crystal & case & method & remark & bonded O–Zn distance [Å] & bonded O–Ga distance [Å] & d(O–Mo_ads) [Å] \\
\hline
amorphous InGaZnO4 with 6.9 OH per nm² & surface O atom (bonded to Zn and Ga, and to Mo of the adsorbate; 0.6 Å below the adsorbate-free surface's top heavy atom) beside reacted MoO2Cl2 (split into ClMoO2 (on O) and Cl (on Ga)), coverage 0.86 per nm² & r2SCAN+rVV10 & one small patch, and a learned potential made the glass; the surface is metastable, as it has a lower form; other products may be lower & 1.96 & 2.07 & 1.85 \\